With PBEsol, we obtain for fluorite-type PtSn2 (111) (3.8 Å film) (remark: doubtful: it includes the strain energy of another functional's geometry) a surface formation energy of 0.7 J/m².